OH/H-terminated Si(100)-(2×1), one OH and one H per dimer, with the OH groups all on one side of the row, etch step (*Si)2(*SiH)Si(OH) + HF(g) + H2O(g) → (*Si)2(*SiH)SiF + H2O(g) + H2O(g) (HF replacing OH, with H2O as the proton's relay), 1.18 nm² cell / r2SCAN+rVV10 / zero-point correction to the activation barrier from the adsorbed state: -0.01 eV / change in zero-point energy from the separated reactants to the transition state: 0.18 eV / zero-point correction to the co-adsorption energy of both molecules before reaction: 0.19 eV / ZPVE correction to ΔE_rxn (separated products relative to separated reactants): 0.02 eV